First-principles data

GdTc2P2 (I4/mmm) by DFT-r2SCAN => real permittivity ε′ at 633 nm 7.1, Im(ε) at 633 nm 14